Calculated properties

Formula  System  Theory  Remark  ¹⁷O quadrupolar coupling constant C_Q [MHz]  Quadrupolar asymmetry parameter ηQ
a-In–Ga–Zn–O with cation ratio In:Ga:Zn = 2:1:2  O atom (bonded to 3 In and 1 Zn; 3.60 Å from the defect) at two interstitial H from a split H2 (charge 0; as one H on metal and a hydroxyl; the metals nearest to either H are Zn at 1.6 Å, In at 2.7 Å, In at 2.8 Å, Zn at 2.8 Å and In at 3.1 Å)  r2SCAN meta-GGA  such values missed their lab check; a learned potential made the glass  3.11  0.28